Within r2SCAN+rVV10, H-adsorbed Ag(111) (θ = 27.8 H/nm², initially adsorbate-free surface) (0.86 nm² cell) (remark: a rebuilt layer, which a real surface needn't reach; from a provisional projection) is found to have a mean H-Ag ICOHP (added H bonded to 4 Ag, with at least one of those over 0.6 Å above it) of -1.04 eV and a mean H-Ag bond order ICOBI (added H bonded to 4 Ag, with at least one of those over 0.6 Å above it) of 0.13.